Crystal; Symmetry; System; Functional; Remark; Highest-frequency Γ mode without LO–TO splitting [1/cm]
ordered Cd0.5Zn0.5Ga3; #123; -; DFT (r2SCAN); without LO-TO splitting; 151
Ta3CN2; Amm2; -; DFT (PBEsol); without LO-TO splitting; 760
Zr4Ta4CuAu3; #107; -; MACE-MPA-0 (machine-learned potential); without LO-TO splitting; 187
Al7As2Sb5; #160; -; PET-OMAD-S+D3(BJ) (machine-learned potential); without LO-TO splitting; 361
NbAl; Fd-3m; on the lattice of WAl; hybrid DFT (HSE06); without LO-TO splitting; 366
LiInAs; P-3m1; -; PET-OMat-S (machine-learned potential); without LO-TO splitting; 317
Fe4SbAs; Imma; -; PET-OMat-S (machine-learned potential); without LO-TO splitting; 268
LaRhIn2; #63; -; DFT (r2SCAN); without LO-TO splitting; 156